DFT results

* CaAg4Al8Si in P4mm, neutral Si antisite on the Ag site (site 2 of 4), 28-atom simulation cell, with respect to the elemental phases: PBEsol defect formation energy 0.25 eV